## BiRuS (P21/c)
DFT (r2SCAN) results
Frohlich mass (hole): 0.71 mₑ
Frohlich mass (electron): 0.66 mₑ

## Ti₃VO₈ (C222)
r2SCAN+U results
remark: has imaginary modes; without LO-TO splitting
top zone-centre optical mode: 789 1/cm